formula	symmetry	functional	optical absorption per unit volume of a small spherical particle in water between 400 and 700 nm [μm²/μm³]	optical absorption per unit volume of a small spherical particle in water between 700 and 1350 nm [μm²/μm³]
NiIr5Zn6	Cmmm	r²SCAN	20	6.2
Pd2Pt4Au	C2/m	r²SCAN	13	2.1
Sc5Zn2Sn	I4/mcm	r²SCAN	21	7.0
Ba2Pd6GeB	R-3m	r²SCAN	21	8.8
YbCd	Pm-3m	r²SCAN	25	5.7
YSc2	Cmcm	r²SCAN	19	5.8
TaMo2Si6	C222	r²SCAN	6.9	1.9
Ti3PS3	I4132	r²SCAN	20	9.8